Computed values

Task: estimate the AM05 result for substitutional Au on the Pb site (Au_Pb) in PbZrO3 (lead(II) zirconate) (#74) (1 in 8) (remark: doubtful: it includes the strain energy of another functional's geometry).
Answer: substitutional energy 4.4 eV

Task: estimate the LDA result for a (100)-oriented BaMg2As2 surface (#139) (4.3 Å film).
Answer: IP 3.9 eV

Task: estimate the vdW-DF-cx result for substitutional N on the S site (N_S) in WSSe (#187) (1 in 8) (remark: doubtful: it includes the strain energy of another functional's geometry).
Answer: substitutional energy 1.5 eV

Task: estimate the rMGGAC result for a free-standing 2D crystal of Bi2Se2Te (remark: doubtful).
Answer: IP 5.8 eV

Q: What does MACE-MPA-0 (machine-learned potential) give for Na4Ag2I5Cl (C2/m)?
A: The volume per atom is 32 Å^3/atom.

Q: What does SG4 give for Rh substituting for Ge in stannite Cu2ZnGeSe4 (I-42m) (1 in 4) (remark: doubtful: a missing or small moment may come from starting with too little spin, or none)?
A: The calculated HOMO-LUMO gap is 0.000 eV.

Task: estimate the PBEsol result for a (100)-oriented RbO2F2 surface (#12) (6.7 Å film).
Answer: work function 5.9 eV

Task: estimate the HSE06 result for Tl substituting for Cd in Rb2K2CdBi2 (R-3m) (1 in 4) (remark: doubtful: it includes the strain energy of another functional's geometry).
Answer: substitutional energy 1.0 eV

Q: What does HISS give for Al5N4P (I-4m2)?
A: The average DOS within approximately ±0.4 eV of the Fermi level is 0.010 states/eV per atom.

Q: What does r2SCAN give for SrCa2Ag9 (C2/m)?
A: The unit cell dimension a is 9.905 Å, the unit-cell parameter b is 5.719 Å and the c is 9.796 Å.

Q: What does MS-B86bl give for W substituting for Sc (12-fold site) in Sc4O (Pm-3m) (1 in 32) (remark: doubtful: it includes the strain energy of another functional's geometry)?
A: The substitutional energy is 0.4 eV.

Q: What does r2SCAN give for a (110)-oriented Bi2OSF2 surface (#26) (3.4 Å film)?
A: The surface formation energy is 0.4 J/m2.

Task: estimate the r2SCAN result for a (100)-oriented Sc4TiO4Se4 surface (#12) (13.1 Å film).
Answer: average DOS within approximately ±0.2 eV of the Fermi level 0.121 states/eV per atom

Task: estimate the PBEsol result for TiIrPdCu (F-43m).
Answer: E_f -0.5 eV per atom

Q: What does LDA give for Nb substituting for Co (6-fold site) in Hf4Co7Ge6 (Im-3m) (1 in 14) (remark: doubtful: it includes the strain energy of another functional's geometry)?
A: The substitutional energy is 0.9 eV.

Task: estimate the PBEsol result for Zn6SSe2Te3 (#156).
Answer: calculated maximum gap around the Fermi energy 0.410 eV and calculated HOMO-LUMO gap 0.410 eV